Crystal & Symmetry & Case & Theory & Remark & Highest-frequency Γ mode without LO–TO splitting [1/cm] \\
\hline
Na2AgCl3 & Immm, no. 71 & ε_biax = +1% in the (001) plane & DFT-HSE06 & without LO-TO splitting & 168 \\